Calculated properties

Compound & Space group & Method & Magnetic moment [Bohr magnetons per atom] \\
\hline
orthorhombic Mg-Fe-Al compound MgFe2Al10 & Cmcm & r²SCAN & 0.00 \\
monoclinic USbSe4 & C2/m & r2SCAN+rVV10 & 0.00 \\
hexagonal SrYbSi4N7 & P63mc & r²SCAN & 0.08 \\
rhombohedral Ce4UO8S2 & R-3m & r2SCAN+rVV10 & 0.13 \\
monoclinic manganese titanium selenide MnTiSe3 & P21/m & r2SCAN+rVV10 & 0.00 \\
rhombohedral rubidium potassium plutonium iodide Rb3K3PuI8 & R-3m & r2SCAN+U & 0.40 \\
rhombohedral potassium barium iridium oxide K3Ba3IrO8 & R-3m & r²SCAN & 0.13 \\
monoclinic Np(PO4)F & C2/m & r²SCAN & 0.00 \\
Ba3CdRe2O9 & P-3m1 & r²SCAN & 0.00 \\
monoclinic RbCuBr2F & P21/m & r2SCAN+U+rVV10 & 0.00 \\
trigonal rubidium copper nickel chloride RbCu2NiCl8 & P-3 & r2SCAN+U+rVV10 & 0.08 \\
rhombohedral Hf-Zr-Co compound Hf2ZrCo9 & R-3m & r²SCAN & 0.93 \\